| compound | space group | method | remark | formation energy referenced to the P63mc phases of AlN and BN [meV/atom] |
|---|---|---|---|---|
| Al2BN3 | No. 36 | DFT (r2SCAN) | doubtful: it includes the strain energy of another functional's geometry | 170.5 |
| Al7BN8 | No. 156 | DFT-PBE | - | 108.4 |